Zn4Te2SSe (Cm); GGA-PBEsol; average distance from the Zn site to its 4 nearest neighbors 2.510 angstrom
SnZnCu₂S₂Se₂ (#5); r²SCAN; average distance from the Zn site to its 4 nearest neighbors 2.411 angstrom
C₄H₄I₂ZnN₂ (#15); rVV10; average distance from the Zn site to its 4 nearest neighbors 2.554 angstrom
Hg₂Zn₂Se₃S (#6); HSE06; average distance from the Zn site to its 4 nearest neighbors 2.465 angstrom